## gas-phase dissociative electron attachment e⁻ + GeMe2I2 → GeMeI2⁻ + CH3
B2GP-PLYP-D3(BJ)//ωB97X-D3(BJ) results
remark: not checked against measurements
thermochemical threshold at 0 K: 0.14 eV

## H⁻ + InH2(CO)⁺ ion-pair channel of gas-phase InH3(CO) under electron impact
B2GP-PLYP-D3(BJ)//ωB97X-D3(BJ) results
remark: not checked against measurements
thermochemical threshold at 0 K: 8.76 eV

## gaseous LaF2, name: lanthanum difluoride
ωB97M-V//ωB97X-D3(BJ) results
weight of La-centered 6s orbitals in the vertical-ionization hole orbital: 67 %
weight of La-centered 5d orbitals in the vertical-ionization hole orbital: 21 %
ionized-orbital character not attributable to occupied free-atom shells (vertical ionization): 12 %
RMS radius of the vertically ionized orbital: 2.3 Å

## Pmn21-HfO2 (polar orthorhombic) as a freestanding (011) slab 5 cation layers thick, +1.5% biaxially strained bare slab, indexed to a 3.4 × 5.1 × 3.8 Å cell
r²SCAN+rVV10 results
remark: not checked against measurements
cation layer 1 effective coordination number (layers numbered from the +P face): 5.8
cation layer 2 effective coordination number (layers numbered from the +P face): 6.7
cation layer 3 effective coordination number (layers numbered from the +P face): 6.7
cation layer 4 effective coordination number (layers numbered from the +P face): 6.7
cation layer 5 effective coordination number (layers numbered from the +P face): 5.8

## reaction Mo((CH3)3CN)2(N(CH3)2)2* + O* → Mo((CH3)3CN)2(CH3NCH2)(N(CH3)2)* + OH* on Mo(321)
rev-vdW-DF2 results
remark: this method missed its lab check; only an estimate, as no saddle converged
activation energy relative to the separately adsorbed reactants: 1.05 eV

## CH2F2 adsorbed on bare anatase TiO2(101), coverage 0.86 per nm², intact
r²SCAN+rVV10 results
Bader charge on the adsorbate (net, positive for electron loss): 0.01 e
adsorption-induced vacuum level shift: -0.05 eV

## quartz (SiO2) (P3_221), Au interstitial defect, total spin moment of 0 μB in the +1 charge state and 1 μB in the 0 charge state
DFT-HSE06 results
remark: one charge is never the lowest (negative U)
mass-weighted structural difference ΔQ = (Σ m_i ΔR_i²)^½ between charge states +1 and 0: 7.57 amu^½ Å
maximum displacement of any atom between the q = +1 and q = 0 geometries: 0.46 Å

## oxygen-deficient Hf0.5Zr0.5O2 in the antipolar Pbca phase, with 1.56% of oxygen sites empty and no charge compensation, zero stress, one Hf16Zr16O63 special quasirandom structure (SQS)
DFT (LDA) results
remark: not checked against measurements
shortest axis of the pseudocubic unit cell: 4.968 Å
intermediate axis length of the pseudocubic unit cell: 5.006 Å
largest pseudocubic lattice parameter: 5.194 Å

## gaseous NI3, name: nitrogen triiodide
ωB97X-D3(BJ) results
ω_1 (harmonic, 6 modes in ascending order): 112 1/cm
ω_2 (harmonic, 6 modes in ascending order): 113 1/cm
ω_3 (harmonic, 6 modes in ascending order): 164 1/cm
ω_4 (harmonic, 6 modes in ascending order): 355 1/cm
ω_5 (harmonic, 6 modes in ascending order): 671 1/cm
ω_6 (harmonic, 6 modes in ascending order): 672 1/cm

## wurtzite Al0.75Sc0.25N with Mg on 6.25% of the cation sites and compensating vacancies on 2.08% of the N sites, zero stress, one Al33Sc12Mg3N47 special quasirandom structure (SQS)
DFT-r2SCAN results
remark: not checked against measurements
lattice parameter a: 3.250 Å
cell parameter c: 5.006 Å

## B1-phase GaN with Lu occupying 25% of cation sites, zero stress, one Ga36Lu12N48 special quasirandom structure (SQS)
HSE06 on r²SCAN+rVV10 geometries results
remark: this method missed its lab check
calculated E_g (counting any defect levels): 2.49 eV

## an isolated pair of neutral Ti and Ge atoms, lowest electronic state found, spin-unrestricted
scalar-relativistic MP2 results
remark: less sure, as one determinant describes the pair poorly; unlike r2SCAN's
2M_S at R = 1.3 Å: 0.00

## Σ11 (441)/(-2-25)[1-10] asymmetric tilt grain boundary in diamond-cubic Si
DFT-r2SCAN results
site-to-nucleus distance of the largest interstitial site: 2.67 Å

## Ru, vacancy-mediated Re diffusion on the Ru sublattice, path: the lowest for long-range travel
RPBE results
remark: a rival form or path lies close; the same calculation in PBEsol missed its lab check
activation volume for migration (positive when the barrier increases with pressure): 2.8 Å^3
biaxial strain sensitivity of the activation energy for migration, (001) plane, tension positive: -80 meV/%
minimum strain derivative of the migration barrier over orientations, uniaxial stress along [100] (tensile strain positive): -57 meV/%
largest (most positive) strain coefficient of the migration energy among orientations, under uniaxial tension along [100]: 23 meV/%

## aqueous cleavage of the B-O bond of B(OH)2-OPO(OH)2 (a cluster model of borophosphosilicate glass) by HF with H3O⁺, 3 extra explicit H2O, [preassociated etchant] = 1 M, associative mechanism
ωB97M-V/C-PCM//B3LYP-D4 results
remark: this method missed its lab check
ΔG of the reactant complex vs. separated reactants (25 °C): 2.3 kJ/mol
relative Gibbs energy of TS1 (B-F formation, 25 °C, separated reactants taken as zero): 42.7 kJ/mol
Gibbs free energy of the intermediate (adduct) relative to the separated reactants at 25 °C: 1.2 kJ/mol
G_rel(TS2) at 25 °C (B–O bond rupture, isolated reactants = 0): 7.9 kJ/mol
Gibbs free energy of the product complex relative to the separated reactants at 25 °C: -13.4 kJ/mol

## O–Hf pair (neutral atoms, isolated), lowest state found, head-on (180° c.m. scattering), c.m. energies
scalar-relativistic PBE0 results
remark: not checked against measurements
apsis of the collision at 300 eV: 0.672 Å
apsis of the collision at 1000 eV: 0.4732 Å
apsis of the collision at 3000 eV: 0.3219 Å

## h-BN-like Al0.75Sc0.25N with 16.7% In substitution on the cation sublattice, layers constrained to be planar, zero stress, one Al28Sc12In8N48 special quasirandom structure (SQS)
HSE06 on r²SCAN+rVV10 geometries results
remark: this method missed its lab check
calculated E_g (counting any defect levels): 3.15 eV

## RuAl(110) with 4.0 F per nm² on the terrace, etch step *AlF + *F → AlF2(g) (the Al is an adatom, and takes F from the terrace), 1.00 nm² slab cell
r²SCAN+rVV10 results
remark: not checked against measurements; r2SCAN+rVV10's magnetism here may be an artefact; the open-shell product is less sure
reaction energy to the separated products: 3.00 eV

## BPSG with an atomic ratio B:P:Si = 3:2:14 (modeled as Si28B6P4O75), one HF molecule, most stable site in a single supercell, center 2.12 Å from the nearest unperturbed host atom, shortest guest–host distance d(H–O) = 1.47 Å
rev-vdW-DF2 on r²SCAN+rVV10 geometries results
remark: not checked against measurements; the glass is a bond-switching model; for the intact gas, which may also react with the glass
binding energy of the dissolved species in the host (free gas as zero, negative if bound): -0.33 eV

## isolated Mo(ads) at step B (triangular microfacet) of Ir(111)
transition-state theory on r²SCAN+rVV10 results
remark: this method missed its lab check on barriers; the program warned about an electronic state
single-path hop rate of a step-attached adatom along the step foot at 25 °C: 0.039 s⁻¹
single-path hop rate of a step-attached adatom along the step foot at 100 °C: 21 s⁻¹
single-path hop rate of a step-attached adatom along the step foot at 250 °C: 28000 s⁻¹
single-path hop rate of a step-attached adatom along the step foot at 400 °C: 1.5e+06 s⁻¹

## adatom of aluminum on the Al–Rh-terminated (110) facet of RhAl in the CsCl structure, non-reconstructed surface
r²SCAN + transition-state theory with r²SCAN vibrations results
remark: this method missed its lab check on pure metals' adatoms; uses lower magnetic states in which it wasn't relaxed
log10 D_defect (cm²/s) at 300 °C, ∥ [001]: -7.9
log10 of the surface diffusion coefficient for mass transport times layer thickness, δD_s in cm³/s, at 100 °C along [001] for the stoichiometric crystal: -30.9
log10 of the surface diffusion coefficient for mass transport times layer thickness, δD_s in cm³/s, at 300 °C along [001] for the stoichiometric crystal: -23.5
log10 of the surface diffusion coefficient for mass transport times layer thickness, δD_s in cm³/s, at 400 °C along [001] for the stoichiometric crystal: -21.4

## gaseous Hacnac, name: 4-methylamino-3-penten-2-one
ωB97X-D3(BJ) results
Hirshfeld charge on O: -0.30 e

## intermediate in the aqueous oxidation of the Si-Si bond of SiH2(OH)-Si(OH)3 (a cluster model of silicon) by HO2⁻, 3 further explicit waters, etchant at 1 mol/L, multistep oxidation; at this point: adduct
B3LYP-D4/C-PCM results
distance between the central Si and the leaving Si: 2.365 Å

## MoSi2-type Hf2Cu (I4/mmm), at the r2SCAN equilibrium geometry
DFT-HSE06 results
Sharvin conductance per unit area through the (001) plane: 0.327 ×10¹⁵ S/m²
Sharvin conductance per unit area through the (100) plane: 0.459 ×10¹⁵ S/m²
Sharvin conductance per unit area through the (110) plane: 0.446 ×10¹⁵ S/m²
Sharvin conductance per unit area through the (101) plane: 0.448 ×10¹⁵ S/m²
Sharvin conductance per unit area through the (111) plane: 0.444 ×10¹⁵ S/m²